Simulation summary

r²SCAN+rVV10 gives the etch step (*Ge)2(*GeH)SiF + HF(g) + H2O(g) → (*Ge)(*GeH)SiF2 + *GeH + H2O(g) (HF breaking the Si-Ge back bond, with H2O as the proton's relay; Ge in place of three of the site's Si neighbours) on mono-H-terminated Si(100)-(2×1) (one H bonded to each dimer atom) (1.18 nm² surface cell) (remark: not checked against measurements) a co-adsorption energy of both molecules before reaction (negative if bound) of -0.90 eV, a reaction energy at infinite separation of both reactants and products of -0.76 eV, a reaction energy from the separated reactants to the adsorbed products, before desorption of -1.11 eV and a desorption energy of the product molecule of 0.34 eV.

RPBE//r²SCAN+rVV10 predicts that the etch step (*Ge)2(*GeH)SiF + HF(g) + H2O(g) → (*Ge)2SiF2 + *GeH2 + H2O(g) (HF breaking the Si-Ge dimer bond, with H2O as the proton's relay) on Si0.5Ge0.5(100)-(2×1), with one H on each dimer atom (at a site where one Si atom starts bonded to F at 1.61, Ge at 2.38, Ge at 2.39, Ge at 2.45 Å, 1.22 nm² cell) (remark: not checked against measurements; one random arrangement of the alloy) has a co-adsorption energy of both molecules before reaction (negative if bound) of -0.27 eV, a reaction energy at infinite separation of both reactants and products of -0.87 eV, a reaction energy from the separated reactants to the adsorbed products, before desorption of -0.82 eV and a desorption energy of the product molecule of -0.05 eV.

RPBE//r²SCAN+rVV10 predicts that the etch step (*NH)(*O)2SiF + HF(g) + H2O(g) → (*NH)(*O)SiF2 + *OH + H2O(g) (HF breaking the Si-O back bond, with H2O as the proton's relay; NH in place of one of the site's O neighbours) on α-cristobalite SiO₂ cut along the (101) plane and hydroxylated to 4.9 Q³ Si–OH groups per nm² (1.63 nm² surface cell) (remark: not checked against measurements) has a co-adsorption energy of the two reactant molecules (negative if bound) of -0.71 eV, an energy of reaction for infinitely separated reactants and products of 0.48 eV, a reaction energy from separated reactants to separated products at the most favorable site found of -0.05 eV and a reaction energy from separated reactants to adsorbed products of 0.13 eV.

HSE06-D3(BJ)//r²SCAN+rVV10 with a ωB97M-V cluster correction predicts that the etch step (*N)2(*NH)TiF + HF(g) + H2O(g) → (*N)2TiF2···*NH2 + H2O(g) (HF adding across the Ti-N back bond (to *NH), with H2O as the proton's relay; Ti in place of the reacting Si atom) on β-Si3N4(0001) with 6.0 NH2 and 6.0 NH per nm² (1.50 nm² cell) (remark: not checked against measurements) has a co-adsorption energy of the two reactant molecules (negative if bound) of -1.17 eV, an energy of reaction for infinitely separated reactants and products of -0.92 eV, a reaction energy from separated reactants to adsorbed products of -1.29 eV and a desorption energy E_des of the volatile product of 0.37 eV.

RPBE//r²SCAN+rVV10 gives the etch step *Al + *OH + HF(g) + NH3(g) → *Al-F + H2O(g) + NH3(g) (HF turning OH into H2O, with NH3 as the proton's relay) on a-Al₂O₃, surface OH number density = 7.2 per nm² (1.11 nm² surface cell) (remark: not checked against measurements; one patch of a glass that a learned potential made; the surface is metastable, as it has a lower form) a co-adsorption energy of both molecules before reaction (negative if bound) of -0.83 eV, a reaction energy at infinite separation of both reactants and products of -0.68 eV, a reaction energy from the separated reactants to the adsorbed products, before desorption of -0.92 eV and an E_des,total (both gaseous products) of 0.24 eV.

r²SCAN+rVV10 gives the etch step (*NH)2(*O)SiF + HF(g) + H2O(g) → (*NH)2SiF2 + *OH + H2O(g) (HF breaking the Si-O back bond, with H2O as the proton's relay) on amorphous Si₂N₂O surface with 1.7 NH₂/nm², 3.4 OH/nm² and 3.4 NH/nm² (site: Si, initial bonds (Å): F 1.59, O 1.64, N 1.69, N 1.71, bond broken: 1.64 Å, cell area: 1.18 nm²) (remark: not checked against measurements; one patch of a glass that a learned potential made; one site of one small amorphous model; the surface is metastable, as it has a lower form) a co-adsorption energy of the two reactant molecules (negative if bound) of -1.29 eV.